compound	symmetry	case	method	remark	result
cubic Sc<sub>3</sub>SiO	No. 221	-	r2SCAN meta-GGA	-	calculated energy band gap 0.00 eV
tetragonal Sn<sub>8</sub>Cu<sub>2</sub>CoIn	No. 139	-	r2SCAN meta-GGA	-	calculated density 7.389 g/cm³; nearest-neighbor distance averaged over all atoms 2.755 Å; a-axis lattice constant 6.652 Å; unit cell dimension c 12.70 Å; mean Co-site bond distance (CN = 8) 2.712 Å
orthorhombic AgPdTi<sub>4</sub>	No. 65	-	HSE06 hybrid DFT	-	formation energy per atom -0.27 eV atom⁻¹
Pb5Se4Te	C2/m	+1.5% uniaxial strain along [001]	r2SCAN meta-GGA	-	calculated min. direct gap 0.770 eV
tetragonal SnNi<sub>6</sub>Ta	No. 123	(110) in-plane biaxial strain of -2%	r2SCAN meta-GGA	-	a-axis lattice constant 3.661 Å; unit cell dimension c 7.167 Å; calculated density 11.28 g/cm³; nearest-neighbor distance averaged over all atoms 2.526 Å; shortest Sn–neighbor distance in the first coordination shell 2.540 Å; maximum distance from Sn to its first-shell neighbors 2.636 Å
tetragonal As<sub>2</sub>CuO<sub>4</sub>	No. 130	-	DFT (PBEsol)	not the ground state	lowest q = 0 optical phonon frequency ν<sub>opt</sub> (minus sign if imaginary) 42.00 cm^-1
tetragonal CuZr<sub>2</sub>Hf	No. 123	fixed HfZr<sub>2</sub>Ag cell	r2SCAN meta-GGA	doubtful	free-carrier plasma energy averaged over all directions 2.793 eV; ab-plane unscreened plasma frequency 2.942 eV; c-axis unscreened plasma energy 2.471 eV; ρλ product along [001] 36.01 10⁻¹⁶ Ω m²
NaScTiPbO6	R3	-	PBEsol+U	doubtful: it includes the strain energy of another functional's geometry	mixing enthalpy with respect to R3 NaScPb<sub>2</sub>O<sub>6</sub> and R3 NaScTi<sub>2</sub>O<sub>6</sub> 4.764 meV/atom
tetragonal Zn<sub>6</sub>NbHf	No. 123	-	r2SCAN meta-GGA	-	a-axis lattice constant 3.948 Å; unit cell dimension c 7.904 Å; calculated density 8.945 g/cm³; nearest-neighbor distance averaged over all atoms 2.766 Å
hexagonal V<sub>4</sub>SiC<sub>2</sub>P	No. 187	-	HSE06 hybrid DFT	-	calculated energy band gap 0.00 eV
trigonal ZnSrSbH	No. 156	-	r2SCAN meta-GGA	-	formation energy per atom -0.75 eV atom⁻¹
trigonal Bi<sub>2</sub>FeBa<sub>3</sub>O<sub>9</sub>	No. 164	-	DFT (PBEsol)	-	magnetic moment per atom 0.23 μ_B/atom